Task: estimate the r2SCAN meta-GGA result for amorphous Si0.5Y0.5O1.5N0.17 on 4H-SiC (remark: a learned potential made the glass).
Answer: dielectric film density 3.872 g/cm^3 and high-frequency dielectric constant of the insulator 3.177